Computed values

Al1 As5 Ga3 In1 (0 1 0) surface in Cm, 6.2 Å thick film by DFT (PBE) -> calculated bandgap 0.45 eV
TaNb3CN3 in P4mm, W substituting for Ta, 1 in 4 by DFT (r2SCAN) -> electronic DOS in a window of about ±0.4 eV centered on the Fermi energy 0.391 states/eV per atom